First-principles data

SnIn2CdP4 (No. 121) by PET-OMat-S (machine-learned potential) => C44 42.22 GPa, max. Γ phonon freq. (computed cell) 326.6 1/cm, VRH Poisson's ratio 0.269, isotropic aggregate VP 4.631 km/s, S-wave velocity of the polycrystalline material 2.602 km/s, Debye temperature from elastic wave velocities 289.7 K
Mo2P3 (P-6m2), neutral P interstitial, 35-atom cell by DFT-LDA => DOS within ~0.4 eV of EF 0.359 states/eV per atom
Al5Pt2Co2Ru (No. 38) by PET-OMat-S (machine-learned potential) => Debye temperature from elastic wave velocities 406.3 K
Ni2Pd4Ge3 (Amm2) by DFT (PBEsol) => volume 13.8 Å^3/atom
NbTi4Hf2N7 (No. 107), point defect Zr(Ti) (site 4 of 4), 25% Zr doping by r2SCAN+SOC => DOS within ~0.4 eV of EF 0.401 states/eV per atom
Al4Ga3CuBa2 (No. 115), point defect v(Ga)^0 (4-fold site), cell size N_atoms = 30 by r2SCAN meta-GGA => DOS within ~0.4 eV of EF 0.374 states/eV per atom
Mg2BaO3(100) (No. 71), film thickness 3.5 Å by DFT-LDA (remark: doubtful: it includes the strain energy of another functional's geometry) => surface energy 1.26 J/m²
Al3CuNi2(110) (No. 123), film thickness 6.1 Å by mTASK => DOS within ~0.2 eV of EF 0.363 states/eV per atom
γ′-Pt3Al, Bi dopant on an Al site, 1 in every 8 substituted by DFT (PBEsol) => DOS within ~0.4 eV of EF 0.532 states/eV per atom
Ga2PdSr(11-20) (No. 166), film thickness 8.6 Å by r2SCAN meta-GGA => DOS within ~0.2 eV of EF 0.670 states/eV per atom
In4AsSb3 (C2/m), (010) surface, 8.3 Å film by HSE06 hybrid DFT => DOS within ~0.2 eV of EF 0.445 states/eV per atom
Ni2TiSi3 (No. 139) by optPBE-vdW (remark: doubtful: it includes the strain energy of another functional's geometry) => enthalpy of formation -0.45 eV/atom